{"compound": "orthorhombic titanium monosilicide (TiSi)", "space_group": "Cmmm", "system": "neutral titanium-site vacancy, 32-atom supercell, Si-rich conditions", "method": "PBEsol", "formation energy [eV]": 0.43}
{"compound": "Zr3Ta2C5", "space_group": "C2/m", "system": "neutral Zr vacancy (site 2 of 2), 30-atom cell, from the pure elements", "method": "r2SCAN+SOC", "remark": "doubtful: it includes the strain energy of another functional's geometry", "formation energy [eV]": 6.39}
{"compound": "Mg2GeSiO6", "space_group": "R3", "system": "neutral Ge-on-Si antisite, 40-atom cell, from the pure elements", "method": "PBEsol", "remark": "doubtful", "formation energy [eV]": 3.09}
{"compound": "tetragonal Mg3SeTe2", "space_group": "I-4m2", "system": "neutral magnesium-site vacancy (next to 2 Se and 2 Te), 30-atom cell, μ_i = μ_i(pure element)", "method": "LAK", "remark": "doubtful: it includes the strain energy of another functional's geometry", "formation energy [eV]": 4.27}
{"compound": "trigonal CdTe2Zn", "space_group": "P3m1", "system": "neutral tellurium-site vacancy (next to 1 Cd and 3 Zn), 36-atom cell, μ_i = μ_i(pure element)", "method": "PBEsol", "formation energy [eV]": 2.84}
{"compound": "trigonal C2SiZr", "space_group": "P3m1", "system": "neutral silicon-site vacancy (site 2 of 2), 32-atom cell, μ_i = μ_i(pure element)", "method": "SCAN", "remark": "doubtful: it includes the strain energy of another functional's geometry", "formation energy [eV]": 5.52}
{"compound": "scheelite-type IKO4", "system": "neutral iodine-site vacancy, 24-atom cell, μ_i = μ_i(pure element)", "method": "PBE", "remark": "doubtful", "formation energy [eV]": 2.14}
{"compound": "WSeTe", "space_group": "P63mc", "system": "neutral Cu interstitial, 24-atom cell, from the pure elements", "method": "PBE", "remark": "doubtful: it includes the strain energy of another functional's geometry", "formation energy [eV]": 1.89}
{"compound": "orthorhombic O9Pb3Ti2Zr", "space_group": "Pmm2", "system": "neutral titanium-site vacancy, 30-atom cell, μ_i = μ_i(pure element)", "method": "AM05", "remark": "doubtful: it includes the strain energy of another functional's geometry", "formation energy [eV]": 12.18}
{"compound": "trigonal Al2AsP", "space_group": "P3m1", "system": "neutral arsenic-site vacancy, 36-atom cell, μ_i = μ_i(pure element)", "method": "LDA", "remark": "doubtful: it includes the strain energy of another functional's geometry", "formation energy [eV]": 4.00}
{"compound": "WSSe", "system": "neutral S-on-W antisite in a sheet, 36-atom cell, from the pure elements", "method": "PBEsol", "formation energy [eV]": 5.29}
{"compound": "B1 sodium iodide", "system": "neutral interstitial fluorine atom, 32-atom supercell, Na-rich conditions", "method": "SevenNet-l3i5 (machine-learned potential)", "formation energy [eV]": -2.60}
{"compound": "trigonal SSeSn2Te2", "space_group": "P3m1", "system": "neutral tellurium-site vacancy (site 2 of 2), 24-atom cell, μ_i = μ_i(pure element)", "method": "SevenNet-l3i5 (machine-learned potential)", "remark": "doubtful: it includes the strain energy of another functional's geometry", "formation energy [eV]": -0.23}
{"compound": "trigonal GaIn3Se4", "space_group": "P3m1", "system": "neutral gallium-site vacancy (site 2 of 2), 48-atom cell, μ_i = μ_i(pure element)", "method": "PBE+D4", "remark": "doubtful: it includes the strain energy of another functional's geometry", "formation energy [eV]": 1.96}
{"compound": "tetragonal Co3NiSi8", "space_group": "I4/mmm", "system": "neutral nickel-on-cobalt antisite (site 1 of 2), 24-atom cell, μ_i = μ_i(pure element)", "method": "LDA", "remark": "doubtful: it includes the strain energy of another functional's geometry", "formation energy [eV]": 0.18}
{"compound": "tetragonal GeO4Si", "space_group": "P-421m", "system": "neutral interstitial oxygen, 24-atom cell, μ_i = μ_i(pure element)", "method": "PBE", "remark": "doubtful: it includes the strain energy of another functional's geometry", "formation energy [eV]": 4.48}
{"compound": "2H-moly disulfide", "system": "neutral molybdenum-site vacancy, 24-atom supercell, S-rich conditions", "method": "LDA", "remark": "doubtful: it includes the strain energy of another functional's geometry", "formation energy [eV]": 3.88}
{"compound": "hexagonal F5SiY3", "space_group": "P-62m", "system": "neutral yttrium-site vacancy, 27-atom cell, μ_i = μ_i(pure element)", "method": "SevenNet-0 (machine-learned potential)", "formation energy [eV]": 2.49}
{"compound": "trigonal CGe5Si2", "space_group": "P3m1", "system": "neutral carbon-on-silicon antisite (next to 4 Ge), 32-atom cell, μ_i = μ_i(pure element)", "method": "PBE", "remark": "doubtful: it includes the strain energy of another functional's geometry", "formation energy [eV]": 1.50}
{"compound": "sphalerite zinc monoselenide", "system": "neutral interstitial zinc, 32-atom supercell, Se-rich conditions", "method": "PBE+D3", "remark": "doubtful: it includes the strain energy of another functional's geometry", "formation energy [eV]": 4.44}
{"compound": "trigonal aluminium antimonide (AlSb)", "space_group": "P3m1", "system": "neutral aluminum-site vacancy, -0.75% biaxial (0001) strain, 36-atom supercell, Al-rich conditions", "method": "LDA", "remark": "doubtful: it includes the strain energy of another functional's geometry", "formation energy [eV]": 2.58}
{"compound": "trigonal Al2In4PSb5", "space_group": "P3m1", "system": "neutral aluminum-site vacancy (next to 3 P and 1 Sb), 36-atom cell, μ_i = μ_i(pure element)", "method": "PBE+D3(BJ)", "remark": "doubtful: it includes the strain energy of another functional's geometry", "formation energy [eV]": 1.63}
{"compound": "orthorhombic MgO4SiZn", "space_group": "I212121", "system": "neutral zinc-site vacancy, 28-atom cell, μ_i = μ_i(pure element)", "method": "LDA", "remark": "doubtful: it includes the strain energy of another functional's geometry", "formation energy [eV]": 7.10}
{"compound": "cubic CdGa4MgO8", "space_group": "F-43m", "system": "neutral gallium-site vacancy, 28-atom cell, μ_i = μ_i(pure element)", "method": "PBE", "formation energy [eV]": 8.57}
{"compound": "hexagonal Mo3Se8W", "space_group": "P-6m2", "system": "neutral selenium-site vacancy (site 4 of 4), 48-atom cell, μ_i = μ_i(pure element)", "method": "PET-OMat-S+D3(BJ) (machine-learned potential)", "formation energy [eV]": 3.30}
{"compound": "zinc-blende ZnS", "space_group": "F-43m", "system": "neutral zinc-site vacancy, 32-atom supercell, S-rich conditions", "method": "PBEsol", "formation energy [eV]": 2.43}
{"compound": "rhombohedral GeSbScTe4", "space_group": "R3m", "system": "neutral tellurium-site vacancy (next to 3 Sb and 3 Sc), 28-atom cell, μ_i = μ_i(pure element)", "method": "rVV10", "formation energy [eV]": 2.67}
{"compound": "monoclinic C3Si13", "space_group": "Pm", "system": "neutral silicon-site vacancy (site 4 of 13), 32-atom supercell, Si-rich conditions", "method": "r2SCAN", "remark": "doubtful: it includes the strain energy of another functional's geometry", "formation energy [eV]": 1.86}
{"compound": "Au2InGa2", "space_group": "P63/mmc", "system": "neutral Au-on-In antisite, 30-atom cell, from the pure elements", "method": "PBE", "formation energy [eV]": 0.65}
{"compound": "BiIn3O6", "space_group": "R3", "system": "neutral In vacancy (site 3 of 3), 30-atom cell, from the pure elements", "method": "PET-OMat-S (machine-learned potential)", "formation energy [eV]": 5.08}
{"compound": "rhombohedral C2NbZr", "space_group": "R-3m", "system": "neutral niobium-on-zirconium antisite, 28-atom cell, μ_i = μ_i(pure element)", "method": "PBE", "formation energy [eV]": 0.77}
{"compound": "monoclinic AlAsGa2InP3", "space_group": "Pm", "system": "neutral arsenic-site vacancy, 32-atom cell, μ_i = μ_i(pure element)", "method": "r2SCAN", "remark": "doubtful: it includes the strain energy of another functional's geometry", "formation energy [eV]": 2.98}